Computed values

Formula & System & Theory & Remark & Principal value of A(²⁵Mg) with the lowest magnitude [MHz] & ²⁵Mg principal hyperfine coupling constant of intermediate magnitude [MHz] & ²⁵Mg principal hyperfine coupling constant of largest magnitude [MHz] \\
\hline
MgO & Li on the Mg site, charge +1, spin 1, about Cs symmetry, nucleus: Mg with 6 O at 2.01 to 2.23 Å, 2.23 Å from the atom with the most spin, mean of 2 alike & DFT-HSE06 & HSE06, which gave the structure, may spread the hole too far; the isotropic part lacks core polarization & 2.43 & 3.32 & 3.33 \\